amorphous SiO2 (4.1 F nm⁻²), ligand transfer F* + HI → I* + HF, which hands I to a top Si atom (originally bonded to 3 O and 1 F), cell area 1.45 nm²
functional: ωB97M-V//r²SCAN+rVV10 with a CCSD(T) cluster correction
remark: not checked against measurements; one patch of a glass that a learned potential made; the surface is metastable, as it has a lower form
reactant adsorption energy before reaction (negative means binding): -0.31 eV
reaction energy ΔE = E(separated products) − E(separated reactants): 0.84 eV
energy change from the separated reactants to the products as adsorbed, desorption not included: 0.68 eV
E_des of the gaseous product: 0.16 eV